DFT results

ZnInAlGeSb₄ (space group I4̄, no. 82) | hybrid DFT (HSE06) | mean atomic volume: 30.3 Å³/atom
ScTa₂B₆ (scandium tantalum boride) (space group P6/mmm, no. 191) | DFT (r2SCAN) | mean atomic volume: 9.2 Å³/atom